Computed values

Within r²SCAN with HSE06 band edges, a tantalum-on-zirconium substitution in HfZrO4 in P21 (ordered phase of the alloy) (remark: spin-orbit coupling matters here, and is left out; less sure for a partly filled d or f shell; the host's gap may be too narrow; this method missed its lab check) is found to have a transition level above valence band (-1/-3) of 5.10 eV and a transition level below conduction band (-1/-3) of 0.60 eV.
Within HSE, a selenium-on-oxygen substitution in bixbyite In2O3 (total magnetic moment 1 μB for q = +3 and 0 μB for q = +2, metastable configuration at q = +3) (remark: it has rearranged away from the named sites; one charge is never the lowest (negative U); the host itself traps this carrier about as well) is found to have a transition level above valence band (+3/+2) of 0.02 eV and a transition level below conduction band (+3/+2) of 2.58 eV.
Within HSE06 on r²SCAN geometries, an extra In atom in amorphous LaAlO3 (mean over cells' lowest sites) (remark: not checked against measurements; a learned potential made the glass; charge or spin leaves the guest in some cells) is found to have a transition level above valence band (+1/0) of 4.14 eV.
A boron-on-silicon substitution in sinoite (Si2N2O) (total magnetization (μB): 1 for q = 0, 0 for q = -1) was studied in HSE, where its transition level above valence band (0/-1) equals 1.07 eV and its transition level below conduction band (0/-1) equals 5.53 eV.
A platinum-on-indium substitution in ZB InP (lowest formation energy configuration for each q) was studied in DD-r²SCAN (remark: the spin is unsure), where its transition level above valence band (+1/0) equals 0.32 eV, its pressure coefficient of the transition level's height above the valence band (+1/0) equals -3 meV/GPa and its pressure coefficient of the transition level's depth below the conduction band (+1/0) equals 90 meV/GPa.
A tin-on-magnesium substitution in MgAl2O4 spinel was studied in HSE (remark: the host's gap may be too narrow), where its transition level above valence band (+2/+1) equals 4.10 eV, its transition level below conduction band (+2/+1) equals 3.08 eV, its transition level above valence band (+1/0) equals 4.54 eV and its transition level below conduction band (+1/0) equals 2.64 eV.
Within HSE, Sb on Al's site in rhombohedral LaAlO3 in R-3c (net spin 0 μB at charge +2 and 1 μB at charge +1) (remark: one charge is never the lowest (negative U)) is found to have a transition level above valence band (+2/+1) of 4.91 eV and a transition level below conduction band (+2/+1) of 0.56 eV.
Within HSE, a vacancy–silicon defect pair (Vac_N–Si_Al) in wurtzite AlN in P63mc (total magnetic moment 1 μB for q = -1 and 0 μB for q = -2, metastable configuration at q = -2) (remark: one charge is never the lowest (negative U)) is found to have a transition level above valence band (-1/-2) of 5.33 eV and a transition level below conduction band (-1/-2) of 0.26 eV.
Interstitial Cu in Zn4SeS3 in P-43m (an ordered alloy) was studied in DD-RSH-CAM (remark: a lower state may be missing; less sure for a partly filled d or f shell; a charge may not be stable; this method missed its lab check), where its transition level above valence band (+2/+1) equals 0.01 eV and its transition level below conduction band (+2/+1) equals 3.70 eV.
A germanium vacancy defect in rutile GeO2 in P42/mnm (total magnetic moment 1 μB for q = -1 and 2 μB for q = -2, metastable configuration at q = -1) was studied in DD-r²SCAN (remark: may be a broken-symmetry spin state), where its transition level above valence band (-1/-2) equals 2.02 eV and its transition level below conduction band (-1/-2) equals 2.98 eV.
Within r²SCAN, a carbon–antimony defect pair (C_i–Sb_Si) in diamond cubic Si in Fd-3m (lowest formation energy configuration for each q) (remark: one charge would lose its carrier to a band) is found to have a transition level above valence band (0/-1) of 0.78 eV, a pressure coefficient of the transition level's height above the valence band (0/-1) of -16 meV/GPa and a pressure coefficient of the transition level's depth below the conduction band (0/-1) of -2 meV/GPa.
Within r²SCAN+rVV10 on r²SCAN geometries, an Cd atom dissolved interstitially in amorphous Si3N4 (cell average, taking the minimum-energy configuration from each cell) (remark: not checked against measurements; a learned potential made the glass; the guest binds to a flaw of the glass in some cells) is found to have a transition level above valence band (+2/0) of 1.29 eV.